Computed values

GeNb6Sb in P-4m2, No. 115, (2,2) superlattice / r²SCAN / formation energy from the elements: -0.34 eV/atom